TaWS₄ (P6̄m2, hexagonal), antimony-on-tungsten substitution, 1 out of 4
functional: LDA
density of states within about 0.4 eV of the Fermi level: 0.444 states/eV per atom

ordered In₀.₅Ga₀.₅Sb (P3m1, trigonal)
functional: PBEsol+D3
bulk modulus: 49 GPa

GeSiN₂O (Cc, monoclinic), (010) surface, 5.7 Å thin film
functional: HSE06@PBE
electron affinity: 3.97 eV

AgP₂BiSe₆, 2D sheet
functional: LDA
remark: doubtful
electron affinity: 4.64 eV

NbTaC2 (P4/mmm), (110) surface, 11.1 Å film
functional: PBE
density of states within about 0.2 eV of the Fermi level: 0.353 states/eV per atom

L11 PtCu (R-3m), (10-10) surface, 6.3 Å film
functional: PBE
work function: 5.12 eV

wurtzite AlN (P63mc), (10-10) surface, 13.5 Å film
functional: HSE06@PBE
electron affinity: 2.58 eV
experimental value: AlN (wurtzite, P63mc): electron affinity 1.9 eV (298 K)

SrZn2Sb2 (P-3m1), Se substituting for Sb, 1 in 12
functional: r²SCAN
density of states within about 0.4 eV of the Fermi level: 0.117 states/eV per atom

GeBiSbTe₄ (Pm, monoclinic), 2D sheet, number of layers: 1
functional: HSE06@PBE
remark: doubtful
electron affinity: 4.66 eV

ordered Ge₀.₅Si₀.₅O₂ (P2₁/c, monoclinic), (010) surface, 8.7 Å thin film
functional: PBEsol
electron affinity: 5.67 eV

Nb2CN (Pmm2), neutral Nb vacancy (next to 2 C and 4 N), 32-atom cell, from the pure elements
functional: r²SCAN
remark: doubtful: it includes the strain energy of another functional's geometry
defect formation energy: 4.12 eV

Zn₃S₂Se (Cm, monoclinic), chlorine-on-selenium substitution (site 2 of 2), 1 out of 6
functional: PBE
substitution energy: 1.22 eV

Pt₃S₂Se₄ (C2/m, monoclinic), 2D sheet, number of layers: 1
functional: PBE+D3(BJ)
calculated smallest direct gap: 1.474 eV

In2GaP3 (Imm2)
functional: PBE
calculated band gap: 0.87 eV

InAl₂N₃ (P3m1, trigonal), neutral vacancy on the aluminum sublattice (site 4 of 4), 36-atom cell, chemical potentials of the pure elements
functional: PET-OMat-S (machine-learned potential)
defect formation energy: 8.38 eV

ordered Al₀.₂₅Ga₀.₇₅N (Cm, monoclinic), (010) surface, 4.7 Å thin film
functional: PBEsol
surface energy: 2.10 J/m²